LDA predicts that Pt₄Se₇Te [P3m1, #156] has a DOS near E_F (about ±0.4 eV) of 0.305 states/eV per atom.

r2SCAN gives a neutral Hf self-interstitial (Hfᵢ) in ScHfCu [I4mm, #107] (27-atom simulation cell) a DOS near E_F (about ±0.4 eV) of 0.952 states/eV per atom.